Task: estimate the DFT (r2SCAN) result for a slab cut parallel to the (110) plane of caesium iodide (CsI) (roughly 10 Å in thickness, outermost Cs sites occupied by Rb).
Answer: calculated lowest direct band-gap energy E_dir 3.703 eV

Q: What does HSE03 give for alpha-aluminum trifluoride?
A: The calculated lowest direct band-gap energy E_dir is 9.894 eV.
When it is measured, the band gap is 11.0 eV (approximate value).